At the GGA-PBE level, Sr3HfTi2O9 in P4/mmm, tetragonal (at 12 GPa) shows a lattice parameter a of 3.942 Å, a length of lattice vector c of 11.73 Å, a ρ of 6.205 g/cm3, a mean nearest-neighbour distance of 2.099 Å, a smallest first-neighbour distance of oxygen of 1.895 Å and a largest O–ligand distance in the first coordination shell of 2.060 Å.
According to SevenNet-0 (machine-learned potential), InAu3O2 in Pmma has a K_0 of 86 GPa.
According to GGA-PBE, InGaAsP in Pm, monoclinic has a ρ of 4.825 g/cm3 and a mean nearest-neighbour distance of 2.472 Å.
At the DFT-LDA level, CoCuC2 in Amm2, orthorhombic shows a calculated VBM–CBM gap of 0.00 eV.
At the GGA-PBE level, half-Heusler TiNiSn in F-43m (+1.5% biaxial strain in the (001) plane) shows a frequency of the lowest Γ-point optical mode (negative values denote imaginary frequencies) of 202.2 cm^-1.
At the GGA-PBE level, MgYGaSnN4 in Pm, monoclinic (remark: doubtful: it includes the strain energy of another functional's geometry) shows a formation energy of -0.55 eV atom⁻¹.
At the GGA-PBEsol level, ScAl2As3 in P-6m2, hexagonal (same cell size and shape as ScAl2P3) shows a mean nearest-neighbour distance of 2.529 Å and an average distance from the As site to its 6 nearest neighbors of 2.558 Å.
According to GFN1-xTB (tight binding), TaWMo2Se8 in Cm (+2.25% uniaxial strain along [010]) has a mean density of states in a window of roughly ±0.4 eV centred on E_F of 0.311 states/eV per atom, a strain energy E_s of 4.291 meV/atom and an applied uniaxial stress (σ > 0 for tension) of 3.001 GPa.
According to GGA-PBE, Lu2Co3Al5 in Ibam has a volume per atom of 16.0 Å^3/atom.
At the PBE0 level, Li2ZnTiH8 in P-1, triclinic shows a calculated direct band gap of 3.140 eV.
At the MACE-MPA-0 (machine-learned potential) level, NaLiTe2 in P63/mmc (-1.5% biaxial strain in the (0001) plane) shows a volume per atom of 27.8 Å^3/atom.
According to GGA-PBEsol, cubic SrF2 in Fm-3m (remark: without LO-TO splitting) has a highest-frequency Γ mode without LO–TO splitting of 283 cm^-1. When SrF2 (Fm-3m) is measured, the highest zone-centre phonon is 383 cm⁻¹ (fluorite, 300 K).